MnNiAs (Pnma) was studied in r2SCAN, where its shear modulus equals 40 GPa and its Young's modulus equals 108 GPa.
Within OFR2, B2 CoFe is found to have a density of 8.56 g/cm³ and a states at Fermi level of 0.63 per eV per atom. As measured, it has a density of 8.2 g/cm³ (wairauite).
orthorhombic AgPtRb (Aem2) was studied in r2SCAN+rVV10, where its volume equals 25.3 Å³/atom.
Within HSE06, trigonal BiSb2Te3 (P-3m1) is found to have a density of 6.81 g/cm³ and an energy above competing phases of 10 meV/atom.
RaSrCu2O4 (P4/mmm) was studied in Boltzmann equation in r2SCAN+U (remark: without scattering by spins), where its ratio of the best direction's lattice thermal conductivity to the worst's at 300 K by the Boltzmann equation in r2SCAN+U equals 2.37, its lattice thermal conductivity in its worst direction at 300 K by the Boltzmann equation in r2SCAN+U equals 2.75 W/(m K), its mean lattice thermal conductivity at 300 K by the Boltzmann equation in r2SCAN+U equals 5.27 W/(m K) and its mean lattice thermal conductivity in r2SCAN+U at 300 K in grains of 50 nm equals 3.2 W/(m K).
Within r2SCAN, triclinic CsF10O6Re3 (P-1) is found to have a volume of 16.8 Å³/atom.
The (001) surface of MnAl2O4 (Imma) was studied in r2SCAN, where its ionization energy equals 6.27 eV.
Zr2ZnIn3 (I-4m2) (spin-orbit: if heavy) was studied in isotropic Eliashberg theory in r2SCAN, where its superconducting temperature by isotropic Eliashberg theory in r2SCAN, with any correction for spin-orbit coupling equals 0.0 K.
Within HSE06+D3, GeS2 (P42/nmc) (temperature: 300) is found to have a lattice thermal conductivity along c at 300 K by the Boltzmann equation in HSE06 of 1.58 W/(m K).
Within r2SCAN, orthorhombic Ni4P3Sc (Pnma) (remark: the magnetic order is undecided) is found to have a largest atomic moment of 0.18 μB, a magnetisation of 0.05 T, a size of the spin polarisation at Fermi level of 20 % and a lead of parallel spins over the best other order of 3 meV per magnetic atom.
monoclinic Cd3SeTe2 (Cc) (temperature: 600, bands: hse06, carriers: holes, doping: 19) was studied in AMSET without the carriers' screening of phonons (r2SCAN's bands fitted to HSE06's, with spin-orbit coupling), where its Seebeck coefficient with 10¹⁹ holes per cm³ at 600 K by AMSET equals 386 μV/K, its peak power factor with holes at 600 K by AMSET equals 9.7 μW/(cm K²), its peak power factor with holes at 600 K by AMSET along the best axis equals 10.4 μW/(cm K²), its ratio of the best axis's peak power factor with holes at 600 K by AMSET to the worst axis's at that doping equals 1.2 and its peak figure of merit with holes at 600 K for an assumed lattice equals 0.43.
orthorhombic magnesium orthogermanate(100) surface (Pnma) was studied in r2SCAN+rVV10, where its ionization energy equals 5.93 eV.
Cu vacancy in CuInGeSe4 (I-4) was studied in a hydrogen-like model (on r2SCAN's band mass) (remark: a hydrogen-like estimate), where its defect's acceptor level by HSE06, above the valence-band top equals 0.08 eV and its defect's deepest level by HSE06, from the nearer band edge equals 0.08 eV.
Within HSE06+D3, tetragonal In2P4SnZn (I-42m) is found to have a net magnetic moment of 0.00 μB/atom.
rhombohedral ordered ZnTe0.5S0.5 (R3m) was studied in r2SCAN+rVV10, where its density equals 5.11 g/cm³, its energy above competing phases equals 83 meV/atom and its cohesive energy equals 2.91 eV/atom.
Within r2SCAN, Zr2Ir3In2 (R3m) is found to have a net magnetic moment of 0.00 μB/atom.